{"compound": "hafnium zirconium oxide Hf3ZrO8", "space_group": "P-42m, #111", "system": "under biaxial strain of -3.6% in the (001) plane, other dimensions fixed", "method": "HSE06@PBE", "calculated band gap [eV]": 6.25}